r2SCAN meta-GGA run on a-InGaZnO4 at a low density of 5.53 g/cm³, H atom (neighbours Zn at 1.63 Å (which has 3 O), Zn at 1.74 Å (3 O), In at 2.30 Å (4 O); nearest O at 2.49 and 2.76 Å) at interstitial H (charge -1; as H on metal; nearest metals Zn at 1.6 Å, Zn at 1.7 Å, In at 2.3 Å, Ga at 3.3 Å and Zn at 3.5 Å) (remark: such values missed their lab check, which had only other elements; a learned potential made the glass; usually not the lowest form at this charge) finished: quadrupole coupling C_Q of ²H = 0.069 MHz, field-gradient asymmetry η = 0.46
HSE06 on r²SCAN geometries run on amorphous 2:1:1 indium-gallium-zinc oxide, H atom (of a hydroxyl; nearest O at 0.967 and 2.04 Å; its O has Zn at 2.11 Å (which has 4 O), In at 2.22 Å (4 O), In at 2.26 Å (7 O)) at interstitial H (charge -1; as a hydroxyl; nearest metals Ga at 2.4 Å, In at 2.5 Å, In at 2.6 Å, Zn at 2.7 Å and In at 3.0 Å) (remark: such values missed their lab check, which had only other elements; a learned potential made the glass; it may ionize in a larger cell; metals trap two of the electrons, and in HSE06 such forms are almost never as stable as charge +1) finished: quadrupole coupling C_Q of ²H = 0.291 MHz, field-gradient asymmetry η = 0.04
HSE06 on r²SCAN geometries run on amorphous 3:1:2 indium-gallium-zinc oxide, H atom (of a hydroxyl; nearest O at 0.981 and 1.80 Å; its O has In at 2.12 Å (which has 5 O), In at 2.14 Å (5 O)) at interstitial H (charge +1; as a hydroxyl; nearest metals In at 2.6 Å, In at 2.7 Å, In at 2.7 Å, Zn at 2.9 Å and Ga at 3.0 Å) (remark: such values missed their lab check, which had only other elements; a learned potential made the glass; the structure isn't a minimum in HSE06) finished: quadrupole coupling C_Q of ²H = 0.242 MHz, field-gradient asymmetry η = 0.08
LAK on r²SCAN geometries run on amorphous 1:1:4 indium-gallium-zinc oxide, H atom (neighbours Zn at 1.63 Å (which has 3 O), Zn at 1.98 Å (4 O); nearest O at 2.72 and 2.72 Å) at interstitial H (charge -1; as H on metal; nearest metals Zn at 1.6 Å, Zn at 2.0 Å, Zn at 2.5 Å, Zn at 2.7 Å and Zn at 3.1 Å) (remark: such values missed their lab check, which had only other elements; a learned potential made the glass; usually not the lowest form at this charge) finished: quadrupole coupling C_Q of ²H = 0.055 MHz, field-gradient asymmetry η = 0.31